DFT results

Calculations on MoO2Cl2 adsorbed on a full inhibitor layer of (diethylamino)trimethylsilane (bound by SiMe3(NEt2) → C4H10N* + SiC3H9*; 1.3 per nm²), less one molecule per cell, on clean Mo(110) surface (1.54 nm² cell) with r2SCAN+rVV10 yield a closest approach of the molecule's O to any surface Mo atom of 2.10 angstrom, a min. d(Mo···Mo) between adsorbate and surface of 2.69 angstrom, a height of the precursor's Mo relative to the undisturbed layer's topmost non-H atom of -1.2 angstrom and a net QTAIM (Bader) charge of the adsorbed species of -1.91 e.